{"compound": "a free-standing (201) film of 12 cation layers cut from antipolar orthorhombic (Pbca) Hf0.5Zr0.5O2", "system": "indexed on a 10.0 × 5.2 × 5.1 Å cell, Hf and Zr in alternate planes, bare", "method": "one-shot HSE06 on r2SCAN+rVV10 orbitals and geometries", "remark": "this method missed its lab check; the k-mesh can miss a band edge", "average bulk-referenced IP of the two surfaces [eV]": 7.08}
{"compound": "free-standing slab model of the anatase (I41/amd) TiO2 (101) surface containing 6 cation layers", "system": "2×1 lateral cell (39 Å²), no adsorbates, 1 substitutional Zr at Ti sites, dopants in the subsurface cation layer", "method": "r2SCAN+rVV10", "remark": "not checked against measurements; the k-mesh can miss a band edge", "E_vac − E_VBM at the surface closest to the dopants [eV]": 7.77, "ionization potential on the side away from the dopants [eV]": 7.69, "E_EA at the dopant-side face [eV]": 5.13, "E_vac − E_CBM at the far surface [eV]": 5.05, "theoretical band gap E_g (counting any surface states) [eV]": 2.6}
{"compound": "unsupported 6-cation-layer (111) slab cleaved from ferroelectric o-HfO2 (Pca21)", "system": "bulk P ∥ c, 1×2 cell, 2 × [OH⁻(ads) on the +P face, H⁺(ads) on the −P face] + 2 Al_Hf + 1 V_O per 90 Å² cell, central layers doped", "method": "r2SCAN+rVV10", "remark": "not checked against measurements; sensitive to the arrangement of H; the k-mesh can miss a band edge", "ionization energy I at the face with positive polarization charge [eV]": 6.47, "ionization potential (IP) of the negative polar face [eV]": 6.02, "electron affinity χ of the positively poled surface [eV]": 2.10, "electron affinity E_vac − E_C on the side with negative bound polarization charge [eV]": 1.66, "theoretical band gap E_g (counting any surface states) [eV]": 4.4}
{"compound": "freestanding (001)-oriented monoclinic HfO2 (P21/c) thin film with a thickness of 6 cation layers", "system": "2×1 lateral cell (53 Å²), no adsorbates, 1 substitutional Y at Hf sites and 1 H_i, dopants in the film centre", "method": "one-shot HSE06 on r2SCAN+rVV10 orbitals and geometries", "remark": "not checked against measurements; the k-mesh can miss a band edge", "higher of the two faces' vacuum levels minus the valence band edge energy [eV]": 8.17, "ionization potential (IP) at the face with the lower vacuum level [eV]": 7.89, "E_EA on the high-vacuum-level side of the film [eV]": 2.99, "electron affinity (EA) on the lower-vacuum-level side [eV]": 2.72, "theoretical band gap E_g (counting any surface states) [eV]": 5.2}
{"compound": "free-standing rutile (P42/mnm) GeO2(110) slab with 4 cation layers", "system": "each face: 1 O sites substituted by 2 F per site, 2×1 cell, 36 Å²", "method": "r2SCAN+rVV10", "remark": "not checked against measurements; the k-mesh can miss a band edge", "energy from the valence band maximum to the vacuum level (average of both surfaces) [eV]": 9.04, "E_vac − E_CBM averaged over both faces [eV]": 6.50, "theoretical band gap E_g (counting any surface states) [eV]": 2.5}
{"compound": "freestanding polar orthorhombic (Pmn2_1) HfO2 (101) slab with 6 cation layers", "system": "a × b × c = 3.4 × 5.1 × 3.8 Å for indexing, each face covered with 2 H2O per 26 Å² surface cell, faces identified by the polarization of the as-cut slab", "method": "HSE06 on r2SCAN+rVV10 geometries", "remark": "not checked against measurements; the film left that phase as it relaxed, and what it became depends on the search; sensitive to the arrangement of H; the k-mesh can miss a band edge", "ionization energy I at the face with positive polarization charge [eV]": 7.94, "ionization potential (IP) of the negative polar face [eV]": 7.86, "electron affinity χ of the positively poled surface [eV]": 1.81, "electron affinity E_vac − E_C on the side with negative bound polarization charge [eV]": 1.73, "theoretical band gap E_g (counting any surface states) [eV]": 6.1}
{"compound": "unsupported 6-cation-layer (001) slab cleaved from ferroelectric o-Hf0.5Zr0.5O2 (Pca21)", "system": "polar axis c, Hf and Zr in alternate planes, 1×2 cell, with 2 × (OH⁻ added on the positive face and H⁺ added on the negative face), doped with 1 Ce for Hf per 53 Å² cell, dopants in the middle layers", "method": "r2SCAN+rVV10", "remark": "not checked against measurements; sensitive to the arrangement of H; the k-mesh can miss a band edge", "ionization energy I at the face with positive polarization charge [eV]": 6.85, "ionization potential (IP) of the negative polar face [eV]": 5.75, "electron affinity χ of the positively poled surface [eV]": 4.55, "electron affinity E_vac − E_C on the side with negative bound polarization charge [eV]": 3.45, "theoretical band gap E_g (counting any surface states) [eV]": 2.3}
{"compound": "unsupported 6-cation-layer (100) slab cleaved from ferroelectric o-Hf0.5Zr0.5O2 (Pca21)", "system": "polar c axis, alternate Hf and Zr layers, 1 × 2 in-plane cell, bare surfaces, 1 Ba-for-Hf substitution and 1 O vacancy per 51 Å² cell, dopants in the outermost cation plane at the face that had the lower vacuum level before doping", "method": "r2SCAN+rVV10", "remark": "not checked against measurements; the k-mesh can miss a band edge", "ionisation energy at the face with the higher vacuum level before doping [eV]": 7.59, "vacuum level minus VBM at the face whose vacuum level was lower before doping [eV]": 5.55, "electron affinity at the face with the higher vacuum level before doping [eV]": 4.12, "electron affinity at the face with the lower pre-doping vacuum level [eV]": 2.08, "theoretical band gap E_g (counting any surface states) [eV]": 3.5}
{"compound": "freestanding (001)-oriented monoclinic HfO2 (P21/c) thin film with a thickness of 6 cation layers", "system": "2 × 1 lateral supercell, no passivation, Ba_Hf ×1 and V_O ×1 per 53 Å² cell, dopants in the outermost cation plane", "method": "one-shot HSE06 on r2SCAN+rVV10 orbitals and geometries", "remark": "not checked against measurements; includes a lasting rearrangement of the host; the k-mesh can miss a band edge", "E_vac − E_VBM at the surface closest to the dopants [eV]": 6.32, "ionization potential on the side away from the dopants [eV]": 8.17, "E_EA at the dopant-side face [eV]": 1.82, "E_vac − E_CBM at the far surface [eV]": 3.66, "theoretical band gap E_g (counting any surface states) [eV]": 4.5}
{"compound": "a free-standing (010) film of 6 cation layers cut from polar orthorhombic (Pca21) HfO2", "system": "polar axis c, 2×1 cell, bare, doped with 1 La for Hf and 1 interstitial H per 53 Å² cell, dopants in the outermost cation layer at the face with the higher vacuum level before doping", "method": "one-shot HSE06 on r2SCAN+rVV10 orbitals and geometries", "remark": "not checked against measurements; the k-mesh can miss a band edge", "ionisation energy at the face with the higher vacuum level before doping [eV]": 6.97, "vacuum level minus VBM at the face whose vacuum level was lower before doping [eV]": 8.89, "electron affinity at the face with the higher vacuum level before doping [eV]": 1.48, "electron affinity at the face with the lower pre-doping vacuum level [eV]": 3.40, "theoretical band gap E_g (counting any surface states) [eV]": 5.5}
{"compound": "a free-standing (100) film of 6 cation layers cut from body-centred tetragonal (P42/mnm) ZnO", "system": "indexed on a 5.5 × 5.5 × 3.3 Å cell, 2×1 cell, with 4 H2O taken up on each face per 36 Å² cell", "method": "one-shot HSE06 on r2SCAN+rVV10 orbitals and geometries", "remark": "this method missed its lab check; some molecules are loosely bound and turn easily; sensitive to the arrangement of H; the k-mesh can miss a band edge", "average bulk-referenced IP of the two surfaces [eV]": 6.94}
{"compound": "freestanding ZrO2 membrane with (101) faces and 6 cation layers, derived from the tetragonal P42/nmc polymorph", "system": "indexed on a 3.6 × 3.6 × 5.2 Å cell, with 2 H2O taken up on each face, doped with 1 Al for Zr and 1 interstitial H per 45 Å² cell, dopants in the middle layers", "method": "r2SCAN+rVV10", "remark": "not checked against measurements; the doped film is only metastable; sensitive to the arrangement of H; the k-mesh can miss a band edge", "higher of the two faces' vacuum levels minus the valence band edge energy [eV]": 6.80, "ionization potential (IP) at the face with the lower vacuum level [eV]": 6.69, "E_EA on the high-vacuum-level side of the film [eV]": 2.38, "electron affinity (EA) on the lower-vacuum-level side [eV]": 2.26, "theoretical band gap E_g (counting any surface states) [eV]": 4.4}
{"compound": "freestanding HfO2 membrane with (101) faces and 6 cation layers, derived from the tetragonal P42/nmc polymorph", "system": "indexed on a 3.6 × 3.6 × 5.2 Å cell, with 2 H2O taken up on each face, doped with 1 Si for Hf per 45 Å² cell, dopants in the middle layers", "method": "one-shot HSE06 on r2SCAN+rVV10 orbitals and geometries", "remark": "not checked against measurements; sensitive to the arrangement of H; the k-mesh can miss a band edge", "ionisation energy at the face with the higher vacuum level before doping [eV]": 7.64, "vacuum level minus VBM at the face whose vacuum level was lower before doping [eV]": 7.72, "electron affinity at the face with the higher vacuum level before doping [eV]": 1.73, "electron affinity at the face with the lower pre-doping vacuum level [eV]": 1.81, "theoretical band gap E_g (counting any surface states) [eV]": 5.9}
{"compound": "a free-standing (001) film of 6 cation layers cut from monoclinic (P21/c) HfO2", "system": "2×1 cell, bare, doped with 1 Be for Hf and 1 O vacancy per 53 Å² cell, dopants in the middle layers", "method": "one-shot HSE06 on r2SCAN+rVV10 orbitals and geometries", "remark": "not checked against measurements; the doped film is only metastable; the k-mesh can miss a band edge", "higher of the two faces' vacuum levels minus the valence band edge energy [eV]": 8.17, "ionization potential (IP) at the face with the lower vacuum level [eV]": 7.20, "E_EA on the high-vacuum-level side of the film [eV]": 3.66, "electron affinity (EA) on the lower-vacuum-level side [eV]": 2.69, "theoretical band gap E_g (counting any surface states) [eV]": 4.5}
{"compound": "a free-standing (101) film of 6 cation layers cut from tetragonal (P42/nmc) HfO2", "system": "indexed on a 3.6 × 3.6 × 5.2 Å cell, with 2 H2O taken up on each face, doped with 2 Gd for Hf and 1 O vacancy per 45 Å² cell, dopants in the second cation layer at the face with the lower vacuum level before doping", "method": "one-shot HSE06 on r2SCAN+rVV10 orbitals and geometries", "remark": "not checked against measurements; sensitive to the arrangement of H; the k-mesh can miss a band edge; 4f levels left out", "ionisation energy at the face with the higher vacuum level before doping [eV]": 7.72, "vacuum level minus VBM at the face whose vacuum level was lower before doping [eV]": 6.40, "electron affinity at the face with the higher vacuum level before doping [eV]": 2.46, "electron affinity at the face with the lower pre-doping vacuum level [eV]": 1.14, "theoretical band gap E_g (counting any surface states) [eV]": 5.2}
{"compound": "unsupported 6-cation-layer (111) slab cleaved from ferroelectric o-Hf0.5Zr0.5O2 (Pca21)", "system": "polar axis c, Hf and Zr in alternate planes, with 1 × (OH⁻ added on the positive face and H⁺ added on the negative face), doped with 1 Ge for Hf per 45 Å² cell, dopants in the middle layers", "method": "one-shot HSE06 on r2SCAN+rVV10 orbitals and geometries", "remark": "not checked against measurements; sensitive to the arrangement of H; the k-mesh can miss a band edge", "ionization energy I at the face with positive polarization charge [eV]": 7.36, "ionization potential (IP) of the negative polar face [eV]": 6.45, "electron affinity χ of the positively poled surface [eV]": 2.37, "electron affinity E_vac − E_C on the side with negative bound polarization charge [eV]": 1.46, "theoretical band gap E_g (counting any surface states) [eV]": 5.0}
{"compound": "freestanding (001)-oriented monoclinic ZrO2 (P21/c) thin film with a thickness of 6 cation layers", "system": "2 × 1 lateral supercell, no passivation, Dy_Zr ×2 and V_O ×1 per 54 Å² cell, dopants in the mid-slab layers", "method": "one-shot HSE06 on r2SCAN+rVV10 orbitals and geometries", "remark": "not checked against measurements; includes the doped film's leaving its phase; the k-mesh can miss a band edge; 4f levels left out", "higher of the two faces' vacuum levels minus the valence band edge energy [eV]": 8.84, "ionization potential (IP) at the face with the lower vacuum level [eV]": 8.80, "E_EA on the high-vacuum-level side of the film [eV]": 3.39, "electron affinity (EA) on the lower-vacuum-level side [eV]": 3.36, "theoretical band gap E_g (counting any surface states) [eV]": 5.4}